Computed values

HSE06 hybrid DFT predicts that AgSbSe (Pnma, No. 62) ([001] axis strained uniaxially by -0.8%) has an a-axis length of 12.98 Å, a b-axis lattice constant of 4.340 Å, a lattice constant c of 6.327 Å, a density ρ of 5.752 g/cm^3, a mean NN distance of 2.584 Å and a shortest center-to-vertex distance in the Sb coordination polyhedron of 2.551 Å.